Simulation summary

1. Σ5 (310)[001] symmetric tilt grain boundary in CsCl-type IrAl containing interstitial H, most stable site, one solute atom per 0.85 nm²: r2SCAN nearest Ir neighbour distance from the H solute 1.79 angstrom, Bader charge of the H solute -0.12 e, site volume of the H solute from Voronoi tessellation 11.0 Å3